First-principles data

Within r2SCAN+U, V3O4 (C2/c, no. 15) is found to have an incompressibility of 152 GPa.

Within r²SCAN, Mg2PdO4 (Imma, no. 74) is found to have an incompressibility of 153 GPa.

Mn3Fe8O16 (Ama2, no. 40) was studied in r2SCAN+U, where its incompressibility equals 171 GPa.

ZrSn2O4 (P21/c, no. 14) was studied in r2SCAN+rVV10, where its incompressibility equals 41 GPa.

CaBe2N2 (I4/mcm, no. 140) was studied in r²SCAN, where its incompressibility equals 121 GPa.

Th3P2N2 (R-3m, no. 166) was studied in r²SCAN, where its incompressibility equals 116 GPa.

Within r²SCAN, V6C5 (P3112, no. 151) is found to have an incompressibility of 251 GPa.

NaPd2Pb (Fm-3m, no. 225) was studied in r2SCAN+rVV10, where its incompressibility equals 92 GPa.